Simulation summary

crystal  space group  system  functional  remark  result
three-coordinate N next to Nb in the HfO2 layer of a HfO2 (5 nm)/SiO2 (3.1 nm) gate stack  -  -  Ours   (r2SCAN, Freysoldt)  -  memory window width 1.98 V; log₁₀(t_ret/s) 2.94; common logarithm of the time to erase in seconds -5.89
osmium (0001) surface capped with Os3Pt (100 Pa, 150 °C)  -  -  Ours   (PBE)  counted from water less hydrogen  ΔE(O*) -0.23 eV
K3NaMo2O8  C2/c  -  r²SCAN  -  D_calc 3.22 g/cc; ΔE vs. competing phases 1 meV atom⁻¹; atomization energy per atom 4.96 eV/atom
Ba2Pd6Cd(0001) surface  R-3m  another cut of the same face  r²SCAN  -  surface energy γ 0.9 J/m²
LaNiZn  P-62m  hydrogen interstitial  r²SCAN  -  H binding energy (one added atom) 0.39 eV; ΔV_rel(H_i) 2.2 Å³; change in total magnetization of the cell upon insertion of one H atom 0.00 μ_B
ordered Ge0.6Si0.4Te  Cm  -  r2SCAN+D4  -  E_f 0.1 eV/atom
Si (top layer: 20 nm, P 5×10²⁰ cm⁻³, substrate: In 1×10¹⁸ cm⁻³, anneal: 0.0035 s at 1250 °C)  -  -  r2SCAN solubility by mass action in a pair-diffusion simulation  -  active surface doping concentration 32.3 10¹⁹ cm⁻³
Zn2GaSe3I  P1  -  HSE06  -  theoretical bandgap energy 2.5 eV